We ran WC on the (10-11) surface of Y2Pd4Sn in R-3m (3.9 Å film) and found that its electron work function is 3.74 eV.